{"formula": "interstitial H in amorphous In-Zn oxide (In:Zn = 1:1)", "case": "mean over 4 sites with 2 In around the site", "xc": "HSE06", "remark": "a learned potential made the glass; probably too shallow; leaves out levels buried in the valence band; some of its traps are shallow in r2SCAN, and may ionise in a larger cell", "filled Kohn-Sham level of H relative to the conduction band minimum (charge -1) [eV]": -1.53}